Simulation summary

Q: What does r2SCAN molecular dynamics give for one impact of a neutral 50 eV Ar atom on bare Si(100)-p(2×2) surface with asymmetric dimers (normally incident on a substrate at 0 K, aimed 0.1 Å off the outermost silicon atom, along a line 0.10 Å from top-layer silicon and 1.82 Å from silicon 1.4 Å beneath the top, depths from the outermost substrate atom, negative on the vacuum side) (remark: one trajectory, not a mean)?
A: The instantaneous projectile kinetic energy (t = 0.8 fs) is 49.99 eV, the instantaneous projectile kinetic energy (t = 5 fs) is 49.82 eV, the instantaneous projectile kinetic energy (t = 9.2 fs) is 48.91 eV, the instantaneous projectile kinetic energy (t = 13.5 fs) is 45.98 eV, the instantaneous projectile kinetic energy (t = 18.1 fs) is 25.03 eV and the instantaneous projectile kinetic energy (t = 19.2 fs) is 16.67 eV.

Q: What does r2SCAN molecular dynamics give for one impact of a neutral 25 eV Ar atom on chlorinated monoclinic HfO2(-111), with 2.3 terminal Cl and 6.9 bridging Cl per nm² (incident along the normal, aimed at a point 0.1 Å from the highest atom, which is Cl, on a line that passes 0.07 Å from Cl 2.1 Å above the top and 0.70 Å from Hf 0.2 Å below the top, slab at 0 K, depths below the host's highest atom, negative above it) (remark: one trajectory, not a mean)?
A: The instantaneous projectile kinetic energy (t = 78.6 fs) is 0.56 eV, the instantaneous projectile kinetic energy (t = 115.4 fs) is 0.56 eV, the instantaneous projectile kinetic energy (t = 154.4 fs) is 0.56 eV and the instantaneous projectile kinetic energy (t = 193.4 fs) is 0.55 eV.